Computed values

DFT-HSE06 run on amorphous Al2O3 on amorphous InGaZnO4, In atom (bonded to 6 O at 2.06 to 2.33 Å; 3.5 Å from the defect's centre; 4.3 Å into the amorphous InGaZnO4 from the interface) at a Ga vacancy with added 2 H (charge +1; 2.0 Å into the amorphous InGaZnO4 from the interface) in a stack (remark: one small model of the interface; includes a wider rearrangement of the stack; a lower structure may be missing) finished: intrinsic-atomic-orbital (IAO) charge of In (ground state) = 1.20 e
DFT-HSE06 run on bilayer model 2 of a-SiO2 on top of a-InGaZnO4, In atom (bonded to 6 O at 2.07 to 2.29 Å; 2.6 Å into the amorphous InGaZnO4 from the interface) in a stack (remark: one small model of the interface) finished: intrinsic-atomic-orbital (IAO) charge of In (ground state) = 1.23 e